First-principles data

Formula; Space group; Case; Functional; E_g of the adopted band structure in HSE06 with spin-orbit interaction [eV]
orthorhombic SrNb2Se4 (strontium niobium selenide); Pbcm; temperature: 600, bands: hse06, carriers: holes, doping: 19; r2SCAN's bands fitted to HSE06's (with spin-orbit coupling); 1.06